DFT results

Crystal  Symmetry  System  Functional  Remark  Result
α-cristobalite SiO2(101) surface with 4.9 single silanol groups per nm²  -  band of the umbrella of CH3 bonded to O (2 modes per cell) at the reacting site after the step O-Hf(OMe)3* + H2O → O-Hf(OH)(OMe)2* + MeOH (earlier: Hf(OMe)4 monomer binds at O-H and loses OMe as MeOH), 1.6 nm² cell  DFT (PBEsol)  such values missed their lab check in r2SCAN+rVV10; the product may have lower forms  ω_harm (intensity-weighted mean) 1409 1/cm
zinc blende gallium monoarsenide  #216  C_As-Ga_As, charge +1, Cs symmetry, local vibrational mode: the 2nd highest of 3  RPBE at r²SCAN's lattice  the structure may be metastable in r2SCAN; the ground state's spin is unsure  harmonic vibrational frequency (64-site supercell, single k-point) 574 1/cm
diamond-cubic Ge  Fd-3m  S on Ge's site next to interstitial H, at the measured lattice, charge +1, C3v symmetry, local vibrational mode: the 3rd highest of 3, 2-fold degenerate  RPBE  the cell may be too small  harmonic vibrational frequency (64-site supercell, single k-point) 305 1/cm
2H-moly disulfide  -  Cl_S-N_S, 2H polytype, at the measured lattice, charge -1, Cs symmetry, local vibrational mode: the 3rd highest of 4  RPBE  -  ω_harm 536 1/cm
zinc-blende GaSb  F-43m  interstitial H next to interstitial H, charge 0, C1 but nearly Cs symmetry, local vibrational mode: the 3rd highest of 4, mainly a rattling of the whole H2 molecule  RPBE at r²SCAN's lattice  -  harmonic vibrational frequency (64-site supercell, single k-point) 602 1/cm
HfO2  Pca21  N on O's site next to interstitial H, charge +2, at a 3-fold site of O, C1 symmetry, local vibrational mode: the highest of 4, mainly a stretch of N-H  HSE06 at r²SCAN's lattice  -  ω_harm 3489 1/cm
β-Si3N4(0001) surface terminated with 6.0 NH2 and 6.0 NH per nm²  -  band of the bend of NH bonded to two Si (the highest in wavenumber of 3 such; one mode per cell) at the reacting site after the step N-HfCl3* + NH3 → N-HfCl2(NH2)* + HCl (earlier: HfCl4 binds at N-H and loses Cl as HCl), 1.5 nm² cell  r²SCAN+rVV10  such values missed their lab check in r2SCAN+rVV10; the product may have lower forms  harmonic vibrational wavenumber ν̃ 1282 1/cm; harmonic freq. (deuterated, H → D) 1025 1/cm
bare Pt(111)  -  band of the Pt-O stretch of O bonded to Mo and Pt (mixed with the skeletal bend at Mo bonded to Cl, two O and three Pt; one mode per cell) at the reacting site after the step MoO2Cl2 → MoO2Cl* + Cl*, 1.1 nm² cell  rev-vdW-DF2  such values missed their lab check in r2SCAN+rVV10; the product may have lower forms  harmonic vibrational wavenumber ν̃ 336 1/cm
pristine Ru(0001)  -  band of the antisymmetric C-H stretch of CH3 bonded to Ru and Si (2 modes per cell) at the reacting site after the step SiHMe3 → SiMe3* + H*, 1.0 nm² cell  r²SCAN+rVV10  such values missed their lab check in r2SCAN+rVV10; the product may have lower forms  ω_harm (intensity-weighted mean) 3101 1/cm; anharmonic frequency (Morse estimate) 2910 1/cm; harmonic freq. (deuterated, H → D) 2298 1/cm
bare Au(111)  -  band of the antisymmetric C-H stretch of CH3 bonded to N (4 modes per cell) at the reacting site after the step SiMe3(NMe2) → SiMe3* + NMe2*, 1.2 nm² cell  DFT (PBEsol)  such values missed their lab check in r2SCAN+rVV10; the real surface's full reconstruction is left out; the product may have lower forms  ω_harm (intensity-weighted mean) 2923 1/cm
a-InGaZnO4 with 6.9 surface OH sites per nm²  -  band of the Ga-O stretch of O bonded to Ga and Si (mixed with the symmetric Si-C stretch of CH3 bonded to Si; Si-O stretch of O bonded to Ga and Si; one mode per cell) at the reacting site before the step O-H* + O-SiMe2(NMe2)* → (O)2SiMe2* + HNMe2 (earlier: SiMe2(NMe2)2 binds at O-H and loses NMe2 as HNMe2), 1.2 nm² cell  rev-vdW-DF2  such values missed their lab check in r2SCAN+rVV10; one small patch, and a learned potential made the glass  harmonic vibrational wavenumber ν̃ 496 1/cm
bare Rh(111)  -  band of the symmetric C-H stretch of CH3 bonded to Al and Rh (one mode per cell) at the reacting site after the step AlMe3 → AlMe2* + Me*, 1.0 nm² cell  rev-vdW-DF2  such values missed their lab check in r2SCAN+rVV10; the product may have lower forms  harmonic vibrational wavenumber ν̃ 2864 1/cm
hydroxylated (0001) surface of α-Al2O3 at a bridging OH coverage of 15.3 nm⁻²  -  band of the umbrella of CH3 bonded to Al (the lower in wavenumber of 2 such; one mode per cell) at the reacting site after the step O-SiMe3* + Al2Me6 → O-Al2Me5* + SiMe4 (earlier: SiMe3(NMe2) binds at O-H and loses NMe2 as HNMe2), 1.4 nm² cell  r²SCAN+rVV10  such values missed their lab check in r2SCAN+rVV10; the product may have lower forms  harmonic vibrational wavenumber ν̃ 1091 1/cm; harmonic freq. (deuterated, H → D) 860 1/cm
monoclinic zirconium(IV) oxide  #14  Ga_Zr-Si_Zr, charge -1, C1 symmetry, local vibrational mode: the highest of 3  RPBE at r²SCAN's lattice  its lab check passed, but had no case like this  ω_harm 860 1/cm
tetragonal tin(II) oxide  -  N_O-H_i, charge 0, C1 but nearly Cs symmetry, local vibrational mode: the 2nd highest of 4, a bend or wag of H across its bond to N  HSE06 at r²SCAN's lattice  -  ω_harm 1046 1/cm
HfZrO4 (hafnium zirconate)  #7  W_Hf-H_i, polar orthorhombic phase, Hf and Zr in alternate (001) planes, charge 0, C1 symmetry, local vibrational mode: the 2nd highest of 3  HSE06 at r²SCAN's lattice  -  ω_harm 1293 1/cm
rock salt magnesium monoxide  -  Al_Mg-H_i, charge 0, Cs symmetry, local vibrational mode: the highest of 4  RPBE at r²SCAN's lattice  -  harmonic vibrational frequency (78-site supercell, single k-point) 1818 1/cm
cubic (zinc-blende) ZnS(110) with H2S adsorbed two-thirds molecularly and one-third dissociatively as SH and H, at one molecule per surface Zn site  -  band of the skeletal bend at Mo bonded to Cl, two O and S (one mode per cell) at the reacting site after the step S-H* + MoO2Cl2 → S-MoO2Cl* + HCl, 1.2 nm² cell  r²SCAN+rVV10  the product may have lower forms  harmonic vibrational wavenumber ν̃ 329 1/cm; harmonic freq. (deuterated, H → D) 328 1/cm
zinc-blende CdTe  F-43m  As on Te's site next to P on Te's site, charge +2, C1 symmetry, local vibrational mode: the 4th highest of 5 found about its light atoms, mostly of atoms other than the defect's P  DFT (r2SCAN)  the defect has a further local mode, which wasn't calculated  ω_harm 205 1/cm
cubic yttrium sesquioxide  -  Al_Y-O_i, charge -2, C1 symmetry, local vibrational mode: the 2nd highest of 5, mainly a stretch of O-Al  PBEsol at r²SCAN's lattice  its lab check passed, but had no case like this  ω_harm 680 1/cm
AlN(10-10), with one NH2 on each top Al and one H on each top N  -  band of the Al-N stretch of NH2 bonded to Al (mixed with the rock of NH2 bonded to Al; motion of the slab's own bonds; 4 modes per cell) at the reacting site before the step N-H* + Hf(NEtMe)4 → N-Hf(NEtMe)3* + HNEtMe, 0.9 nm² cell  DFT (PBEsol)  -  ω_harm (intensity-weighted mean) 714 1/cm
C  Fd-3m  S on C's site next to interstitial H, charge +1, C3v symmetry, local vibrational mode: the 2nd highest of 2, a bend or wag of H across its bond to S, 2-fold degenerate  RPBE at r²SCAN's lattice  -  ω_harm 1941 1/cm
cubic CaF2 (calcium difluoride)  #225  O_F-O_F, charge +2, Cs but nearly C2v symmetry, local vibrational mode: the only one, mainly a stretch of O-O  PBEsol at r²SCAN's lattice  -  ω_harm 1461 1/cm
bare Mo(110)  -  gain peak (mostly the umbrella of CH3 bonded to Si) in the infrared difference spectrum (after less before, reacting groups only, field normal to the surface, 20 cm-1 line width) of the step SiHMe3 → SiMe3* + H*, 1.1 nm² cell  r²SCAN+rVV10  such values missed their lab check in r2SCAN+rVV10; the product may have lower forms  harmonic vibrational wavenumber ν̃ 1245 1/cm